According to r2SCAN+rVV10 with HSE06 band edges, an O-on-Bi substitution (O_Bi) in CaAgBi in P6_3mc, no. 186 (remark: further charges may be stable) has a (-/0) thermodynamic transition level above the valence band edge of 0.00 eV, a (-/0) thermodynamic transition level below the conduction band edge of 0.12 eV, a (3-/-) thermodynamic transition level above the valence band edge of 0.05 eV and a (3-/-) thermodynamic transition level below the conduction band edge of 0.07 eV.
According to r2SCAN with HSE06 band edges, a N-on-O substitution (N_O) in Bi3Al5O12 in Ia-3d, no. 230 (remark: further charges may be stable) has an unpaired electron number in the q = 0 state of 1 and an unpaired electron number in the q = -1 state of 0.00.
According to r2SCAN with HSE06 band edges, As on Ga's site in wurtzite GaAs in P63mc (remark: further charges may be stable) has an emission linewidth at 300 K for electron capture by the +1 charge state of 0.21 eV.
According to DD-RSH-CAM, a Se antisite on the As site (Se_As) in monoclinic As2Se3 (on the 4e position, fractional coordinates 0.37, 0.2, 0.76) has a (0/+) thermodynamic transition level above the valence band edge of 1.01 eV, a (0/+) thermodynamic transition level below the conduction band edge of 1.24 eV, a (-/0) thermodynamic transition level above the valence band edge of 1.14 eV and a (-/0) thermodynamic transition level below the conduction band edge of 1.11 eV.